Simulation summary

1. R-3m SrNiF6(10-10) on P4/nmm BaHCl(001): r²SCAN+rVV10 with HSE06 band edges valence band discontinuity ΔEv (positive if higher in SrNiF6) -2.83 eV, conduction band discontinuity ΔEc (positive if higher in SrNiF6) -3.43 eV
2. tetragonal Ba3SiO5(112)/SiC(110) [F-43m]: r²SCAN+rVV10 with HSE06 band edges valence band discontinuity ΔEv (positive if higher in Ba3SiO5) -0.0598 eV, conduction band discontinuity ΔEc (positive if higher in Ba3SiO5) 2.66 eV
3. hexagonal Al5C3N(0001)/tetragonal SnO2(101): r²SCAN+rVV10 with HSE06 band edges valence band discontinuity ΔEv (positive if higher in Al5C3N) 2.67 eV, conduction band discontinuity ΔEc (positive if higher in Al5C3N) 2.12 eV
4. anti-Ruddlesden–Popper Ca4Bi2O(001)/tetragonal Sr4As2O(001): r²SCAN+rVV10 with HSE06 band edges valence band discontinuity ΔEv (positive if higher in Ca4Bi2O) 1.21 eV, conduction band discontinuity ΔEc (positive if higher in Ca4Bi2O) 0.383 eV